First-principles data

PET-OMat-S (machine-learned potential) predicts that InGaAs2 (space group P3m1) (-1% biaxial strain in the (0001) plane) (remark: without LO-TO splitting) has a highest optical phonon frequency at Γ of 234 cm^-1. DFT-LDA gives the chromium manganese silicide Cr<sub>3</sub>MnSi<sub>4</sub> (space group R3, #146) an average DOS within approximately ±0.2 eV of the Fermi level of 1.087 states/eV per atom and a spin polarization around the Fermi energy of 4.34 %. DFT-LDA gives Al5Sb3As2 (space group I-4m2) a calculated E<sub>g</sub> (direct) of 0.914 eV. MACE-MPA-0 (machine-learned potential) gives cubic spinel CuRh<sub>2</sub>O<sub>4</sub> (+1% (001) biaxial strain) an energy relative to the unstrained structure of 0.575 meV/atom and a ⟨σ<sub>∥</sub>⟩ (tension positive) of 0.828 GPa. HSE06@PBE predicts that Ga<sub>3</sub>P<sub>2</sub>N (space group Cc, #9) has a calculated E<sub>g</sub> (direct) of 1.976 eV. GGA-PBEsol gives Sc<sub>2</sub>CO (space group R-3m, #166) (-0.8% (0001) biaxial strain) a calculated E<sub>g</sub> of 0.00 eV. optB86b-vdW gives Ti<sub>3</sub>VS<sub>5</sub>Se<sub>3</sub> (space group P3m1, #156) a net magnetic moment μ of 0.06 Bohr magnetons per atom. SevenNet-l3i5 (machine-learned potential) predicts that the thorium chromium boride ThCr<sub>2</sub>B<sub>6</sub> (space group Immm, #71) (-1% axial strain in the [001] direction) has an energy relative to the unstrained structure of 1.033 meV/atom and an applied uniaxial stress (σ > 0 for tension) of -3.463 GPa. HSE predicts that the scandium aluminum nitride Sc<sub>3</sub>AlN<sub>4</sub> (space group Cmmm, #65) has a calculated E<sub>g</sub> of 1.26 eV. SevenNet-0 (machine-learned potential) gives Mg<sub>3</sub>ZnSi<sub>2</sub>O<sub>8</sub> (space group R-3m, #166) (+0.8% (0001) biaxial strain) an energy relative to the unstrained structure of 1.395 meV/atom and a ⟨σ<sub>∥</sub>⟩ (tension positive) of 2.824 GPa. GGA-PBEsol gives the zirconium molybdenum nitride ZrMoN<sub>2</sub> (space group R-3m, #166) an average DOS within approximately ±0.2 eV of the Fermi level of 0.531 states/eV per atom and an average v<sub>F</sub> of 4.868 10⁵ m/s. optB88-vdW+U predicts that MgZnSn2O6 (space group R3) has a calculated E<sub>g</sub> (direct) of 2.423 eV.